Calculated properties

ferroelectric orthorhombic HfO2, Ta replacing Hf adjacent to Mg replacing Hf (TaHf–MgHf), charge 0, spin 1/2, about C1 symmetry, nucleus: Hf with 7 O at 2.02 to 2.26 Å, 2.24 Å from the atom with the most spin | HSE (remark: this charge is never the stable one; the electron may be partly the host's own; the isotropic part lacks core polarization) | ¹⁷⁷Hf Fermi contact hyperfine interaction -15.8 MHz | ¹⁷⁷Hf anisotropic hyperfine parameter b (A∥ = a + 2b) 0.33 MHz